HfSn2S2Se4 [Cm], +2.4% uniaxial strain along [010] | HSE06+D3 | calculated smallest direct gap 1.626 eV | energy relative to the unstrained cell 5.061 meV/atom | uniaxial stress, positive in tension 2.466 GPa
MgAg2GeSe4 [Ama2] | sX-LDA | onset of strong absorption (10 per μm) 2.016 eV | reflectance at 589 nm 26.38 % | refractive index at 589 nm 2.977 | extinction coefficient at 589 nm 0.600 | refractive index at 193 nm 2.330 | extinction coefficient at 193 nm 1.429
FeAlSi2 [Cmcm], +3% uniaxial strain along [001] | r²SCAN | longest distance from Al to its first shell of neighbours 2.867 Å | mean transverse strain -0.680 %
chalcopyrite-type CuPN2 | HSE06 | calculated smallest direct gap 3.756 eV